Simulation summary

r²SCAN with semicore states predicts that an In atom (bonded to 5 O at 2.11 to 2.20 Å) in low-density non-crystalline InGaZnO₄ (mass density 4.75 g/cm³) (pristine, quenched model 3) (remark: such values missed their lab check, which had only other elements; a learned potential made the glass) has a ¹¹⁵In quadrupolar coupling constant C_Q of 325 MHz.